{"formula": "AlH5C6OCl2", "sg": "P-1", "xc": "r2SCAN+rVV10", "first-order pressure coefficient of the electronic gap [meV/GPa]": -171, "computed dE_g/d ln V [eV]": 1.95, "computed dE_g^dir/d ln V [eV]": 1.72, "bulk modulus −V(∂P/∂V) [GPa]": 11.4}
{"formula": "ZnS", "sg": "P3m1", "xc": "r²SCAN", "first-order pressure coefficient of the electronic gap [meV/GPa]": 58.7, "computed dE_g/d ln V [eV]": -4.61, "computed dE_g^dir/d ln V [eV]": -4.61, "bulk modulus −V(∂P/∂V) [GPa]": 78.6, "lab value": "ZnS (cubic, F-43m): bulk modulus 76.5 GPa (single crystal, 293 K, from single-crystal elastic constants); ZnS (β, F-43m): pressure slope of the gap 57 meV/GPa"}
{"formula": "CsHoCdTe3", "sg": "Cmcm", "xc": "r2SCAN+rVV10", "remark": "4f levels left out", "first-order pressure coefficient of the electronic gap [meV/GPa]": -97.3, "computed dE_g/d ln V [eV]": 2.04, "computed dE_g^dir/d ln V [eV]": 0.96, "bulk modulus −V(∂P/∂V) [GPa]": 21.0}
{"formula": "B2 NaH", "xc": "r²SCAN", "first-order pressure coefficient of the electronic gap [meV/GPa]": 4.2, "computed dE_g/d ln V [eV]": -0.11, "computed dE_g^dir/d ln V [eV]": -3.03, "bulk modulus −V(∂P/∂V) [GPa]": 25.3, "lab value": "NaH (NaCl, Fm-3m): bulk modulus 19 GPa"}
{"formula": "InAsO4", "sg": "Cmcm", "xc": "r²SCAN", "first-order pressure coefficient of the electronic gap [meV/GPa]": 49.7, "computed dE_g/d ln V [eV]": -3.74, "computed dE_g^dir/d ln V [eV]": -3.42, "bulk modulus −V(∂P/∂V) [GPa]": 75.2}
{"formula": "Ag5SbO5", "sg": "C2/m", "xc": "r²SCAN", "first-order pressure coefficient of the electronic gap [meV/GPa]": -13.0, "computed dE_g/d ln V [eV]": 1.09, "computed dE_g^dir/d ln V [eV]": 2.08, "bulk modulus −V(∂P/∂V) [GPa]": 84.3}
{"formula": "Sc2Te3", "sg": "Fddd", "xc": "r2SCAN+rVV10", "first-order pressure coefficient of the electronic gap [meV/GPa]": -101, "computed dE_g/d ln V [eV]": 4.17, "computed dE_g^dir/d ln V [eV]": 4.17, "bulk modulus −V(∂P/∂V) [GPa]": 41.2}
{"formula": "Rb2SBr6", "sg": "Fm-3m", "xc": "r2SCAN+rVV10", "first-order pressure coefficient of the electronic gap [meV/GPa]": -111, "computed dE_g/d ln V [eV]": 2.04, "bulk modulus −V(∂P/∂V) [GPa]": 18.3}
{"formula": "AgCoPO4", "sg": "I-4", "xc": "r2SCAN+U", "first-order pressure coefficient of the electronic gap [meV/GPa]": 6.1, "computed dE_g/d ln V [eV]": -0.47, "computed dE_g^dir/d ln V [eV]": 0.83, "slope of ln(magnetic moment) vs. ln(volume)": 0.03, "bulk modulus −V(∂P/∂V) [GPa]": 77.4}
{"formula": "NdMnAsO", "sg": "P4/nmm", "xc": "r²SCAN", "remark": "4f levels left out; 4f moments left out", "first-order pressure coefficient of the electronic gap [meV/GPa]": -11.2, "computed dE_g/d ln V [eV]": 0.83, "computed dE_g^dir/d ln V [eV]": 1.06, "slope of ln(magnetic moment) vs. ln(volume)": 0.37, "bulk modulus −V(∂P/∂V) [GPa]": 74.7}
{"formula": "BaLaAuO3", "sg": "Cmcm", "xc": "r²SCAN", "first-order pressure coefficient of the electronic gap [meV/GPa]": 31.9, "computed dE_g/d ln V [eV]": -1.61, "computed dE_g^dir/d ln V [eV]": -1.00, "bulk modulus −V(∂P/∂V) [GPa]": 50.5}
{"formula": "Zn3TeO6", "sg": "C2/c", "xc": "r²SCAN", "first-order pressure coefficient of the electronic gap [meV/GPa]": 39.2, "computed dE_g/d ln V [eV]": -5.26, "computed dE_g^dir/d ln V [eV]": -4.81, "bulk modulus −V(∂P/∂V) [GPa]": 134}
{"formula": "LiMgAs", "sg": "F-43m", "xc": "r²SCAN", "first-order pressure coefficient of the electronic gap [meV/GPa]": -15.8, "computed dE_g/d ln V [eV]": 0.80, "computed dE_g^dir/d ln V [eV]": -5.56, "bulk modulus −V(∂P/∂V) [GPa]": 50.6}
{"formula": "BaBiO2(NO3)", "sg": "Cm", "xc": "r²SCAN", "first-order pressure coefficient of the electronic gap [meV/GPa]": -94.1, "computed dE_g/d ln V [eV]": 3.52, "computed dE_g^dir/d ln V [eV]": 3.35, "bulk modulus −V(∂P/∂V) [GPa]": 37.4}
{"formula": "Cu2ZnSnSeS3", "sg": "P1", "xc": "r²SCAN", "first-order pressure coefficient of the electronic gap [meV/GPa]": 37.9, "computed dE_g/d ln V [eV]": -2.78, "computed dE_g^dir/d ln V [eV]": -2.78, "bulk modulus −V(∂P/∂V) [GPa]": 73.5}
{"formula": "K2Na2Nd4Nb2O13", "sg": "C2/c", "xc": "r²SCAN", "remark": "4f levels left out", "first-order pressure coefficient of the electronic gap [meV/GPa]": 15.7, "computed dE_g/d ln V [eV]": -1.37, "computed dE_g^dir/d ln V [eV]": -1.61, "bulk modulus −V(∂P/∂V) [GPa]": 87.2}